Computed values

bixbyite diindium trioxide, Ga-Mo pair (Ga_In–Mo_In), charge +1, spin 1, on the In site with 6 O at a mean 2.18 Å and the In site with 6 O at a mean 2.19 Å, about C1 symmetry, nucleus: In with 6 O at 2.16 to 2.27 Å, 3.38 Å from the atom with the most spin by r2SCAN on HSE06 geometries → CQ(¹¹⁵In) 169 MHz, Voronoi spin population of the atom 0.013 electrons
baddeleyite-type hafnium(IV) oxide, In-La pair (In_Hf–La_Hf), charge -1, spin 1/2, about C1 symmetry, nucleus: In with 6 O at 2.08 to 2.26 Å, part of the defect, 2.69 Å from the atom with the most spin by r2SCAN on HSE06 geometries (remark: this charge is never the stable one) → CQ(¹¹⁵In) -82.6 MHz, Voronoi spin population of the atom -0.005 electrons
InGaZnO4 (indium gallium zinc oxide) (space group P2/m), W-vacancy pair (W_In–V_Ga), Ga and Zn ordered in rows, charge -1, spin 1/2, on the In site with 6 O at a mean 2.19 Å, about C1 symmetry, nucleus: In with 6 O at 2.12 to 2.26 Å, 3.34 Å from the atom with the most spin by DD-PBE0 on HSE06 geometries (remark: sensitive to the k-mesh) → CQ(¹¹⁵In) 216 MHz, Voronoi spin population of the atom 0.013 electrons
rutile SnO2 (space group P42/mnm), Al on Sn's site next to In on Sn's site, charge -1, spin 1/2, about Cs symmetry, nucleus: In with 6 O at 2.11 to 2.31 Å, part of the defect, 2.31 Å from the atom with the most spin by r2SCAN on HSE06 geometries → CQ(¹¹⁵In) 152 MHz, Voronoi spin population of the atom -0.005 electrons
beta-gallium sesquioxide (space group C2/m), In-vacancy pair (In_Ga–V_Ga), charge -2, spin 1/2, on the Ga site with 4 O at a mean 1.84 Å and the Ga site with 6 O at a mean 2.00 Å, about Cs symmetry, nucleus: In with 6 O at 2.08 to 2.23 Å, part of the defect, 6.8 Å from the atom with the most spin by DD-PBE0 on HSE06 geometries → CQ(¹¹⁵In) 133 MHz, Voronoi spin population of the atom 0.000 electrons
wurtzite gallium mononitride, Fe-In pair (Fe_Ga–In_Ga), charge +1, spin 2, about Cs symmetry, nucleus: In with 4 N at 2.09 to 2.16 Å, part of the defect, 3.2 Å from the atom with the most spin by PBEsol on HSE06 geometries → CQ(¹¹⁵In) 142 MHz, Voronoi spin population of the atom 0.007 electrons